First-principles data

[r2SCAN molecular dynamics] initially bare amorphous HfO2, then modified (O replaced by 2 Cl: 7.5 per nm²), recoil ejection of HfCl4 from the surface, kick along the outward normal to the group HfCl4 as a whole with ligands that it shared with its neighbours, which has 2 Hf-Cl and 1 Cl-Hf bonds to the surface and whose Hf lies 1.39 Å below the highest atom, 1.19 nm² cell at 0 K, one trajectory after a recoil of 5.693 eV (remark: a learned potential made the glass): instantaneous restoring force experienced by the HfCl4 moiety at time 602.02 fs = 0.00 eV/Å, instantaneous restoring force experienced by the HfCl4 moiety at time 671.02 fs = 0.05 eV/Å